With DFT-PBEsol, we obtain for the band of the Si-O stretch of O bonded to Hf and Si (mixed with the Hf-O stretch of O bonded to Hf and Si; one mode per cell) at the reacting site before the step O-HfBr3* + H → O-HfBr2* + HBr (earlier: HfBr4 binds at O-H and loses Br as HBr) on α-cristobalite SiO2(101) slab bearing 4.9 single silanols (≡Si-OH) per square nanometer of surface (cell area 1.6 nm²) a mean internuclear distance r of the bonds taking part in the stretch of 1.630 Å.